DFT results

Within DFT-r2SCAN, a (001) slab of MgCo₂Mn₂O₈ (magnesium cobalt manganese oxide) [Imm2, orthorhombic] (remark: may be polar) is found to have a surface formation energy of 1.09 J/m². Mo₂TeSe₃ [P3m1, trigonal] was studied in r²SCAN+rVV10, where its formation energy equals -0.62 eV per atom.